Relaxed structures from a DFT study of a free-standing (110) film of 3 cation layers cut from rock salt (Fm-3m) GaN; bare

They can include metastable forms, forms that only their symmetry keeps from distorting, and reference structures, such as a clean host or a free molecule. Many lattices were held, and may come from another functional. Learned potentials proposed many of the starting structures, and made any amorphous part.

A film (3 Ga and 3 N atoms), relaxed in r2SCAN+rVV10:
6
Lattice="2.9824 0 0 0 4.2178 0 0 0 17.8" pbc="T T F"
N 0.251 3.877 7.012
Ga 1.742 2.872 7.318
Ga 0.251 0.573 8.697
N 1.742 1.731 8.804
N 0.251 0.219 10.788
Ga 1.742 1.272 10.772

A film (3 Ga and 3 N atoms), relaxed in r2SCAN+rVV10:
6
Lattice="2.9824 0 0 0 4.2178 0 0 0 17.5" pbc="T T F"
N 0.004 3.214 6.995
Ga 1.495 2.192 7.211
Ga 0.004 4.105 8.75
N 1.495 1.034 8.75
Ga 1.495 2.191 10.289
N 0.004 3.214 10.505
